Simulation summary

According to r2SCAN+rVV10, a (001) slab of Zr<sub>2</sub>ScPo<sub>4</sub>Te<sub>2</sub> (C2/m) has a work function of 5.2 eV.
At the DFT-PBE level, a (0001) slab of Ru<sub>2</sub>La (P6<sub>3</sub>/mmc) shows a work function of 2.4 eV.
At the DFT-PBE level, a (0001) slab of CdPt<sub>2</sub>Cs (P6<sub>3</sub>/mmc) shows a work function of 1.5 eV.
According to r2SCAN+rVV10, a (010) slab of Nb<sub>3</sub>BS (Cmcm) has a work function of 4.1 eV.
At the r2SCAN+rVV10 level, a (211) slab of Ba<sub>3</sub>NPo (Pm-3m) shows a work function of 2.4 eV.
At the r2SCAN+rVV10 level, a (111) slab of L12 Pb<sub>3</sub>Na shows a work function of 3.6 eV.
According to r2SCAN+rVV10, the (110) surface of TiNb2SnH2 (Ama2) has a work function of 4.0 eV.
At the DFT-r2SCAN level, a (110) slab of AlCuPt<sub>2</sub> (Fm-3m) shows a work function of 5.2 eV.
According to DFT-r2SCAN, a (111) slab of C15 W<sub>2</sub>Zr has a work function of 3.0 eV.
At the r2SCAN+rVV10 level, a (001) slab of CuBaN (I4/mmm) shows a work function of 2.6 eV.
According to DFT-r2SCAN, a (110) slab of PdLi<sub>2</sub>Sb (Fm-3m) has a work function of 3.8 eV.
According to DFT-r2SCAN, a (001) slab of NiNdGe (P4/nmm) (without spin polarization) has a work function of 2.2 eV.
According to DFT-PBE, a (10-10) slab of Pt<sub>5</sub>Cs (P6/mmm) has a work function of 3.0 eV.
According to DFT-r2SCAN, the (110) surface of MgPd2Zn (Fm-3m) has a work function of 4.3 eV.
According to DFT-r2SCAN, a (001) slab of AuHf<sub>2</sub> (I4/mmm) has a work function of 4.5 eV.
At the DFT-r2SCAN level, a (130) slab of InNi<sub>2</sub>La<sub>2</sub> (Cmmm) (without spin polarization) shows a work function of 3.6 eV.
According to DFT-PBE, the (101) surface of Sc2ZrAl (I4/mmm) has a work function of 3.8 eV.
According to DFT-r2SCAN, a (11-20) slab of GaAcSi (P-6m2) has a work function of 3.5 eV.
At the DFT-r2SCAN level, the (211) surface of MgZrAl2 (P4/mmm) shows a work function of 3.8 eV.
At the DFT-PBE level, a (111) slab of CrB-type PtHf shows a work function of 4.1 eV.
At the r2SCAN+rVV10 level, a (010) slab of Ce<sub>2</sub>BCN (Cmcm) shows a work function of 1.8 eV.
At the DFT-PBE level, a (011) slab of TiPS (Immm) shows a work function of 5.4 eV.
At the DFT-PBE level, a (111) slab of Ru<sub>2</sub>BaGe<sub>2</sub> (Fddd) shows a work function of 3.0 eV.
At the r2SCAN+rVV10 level, the (110) surface of ZrWTc2 (Fm-3m) shows a work function of 4.6 eV.
At the DFT (LDA) level, a (130) slab of Pd<sub>4</sub>SrLi (Cmmm) shows a work function of 3.7 eV.
At the r2SCAN+rVV10 level, a (010) slab of β-molybdenum monoboride (Cmcm) shows a work function of 4.7 eV.
According to DFT-r2SCAN, a (001) slab of Ir<sub>2</sub>KGe<sub>2</sub> (I4/mmm) has a work function of 1.7 eV.
At the DFT-PBE level, a (0001) slab of Au<sub>3</sub>La<sub>2</sub>SrSi<sub>3</sub> (P-6m2) shows a work function of 1.7 eV.
According to DFT-r2SCAN, a (001) slab of ordered Cs<sub>0.5</sub>Na<sub>0.5</sub>Pd<sub>2</sub>P<sub>2</sub> (P4/mmm) has a work function of 1.2 eV.
At the DFT-r2SCAN level, the (211) surface of B2 NiGa (Pm-3m) (no spin) shows a work function of 4.7 eV.
According to DFT-r2SCAN, the (110) surface of Ni2TaGa (Fm-3m) (no spin) has a work function of 4.5 eV.
According to DFT-r2SCAN, a (100) slab of PtBiTe (P2<sub>1</sub>3) has a work function of 4.4 eV.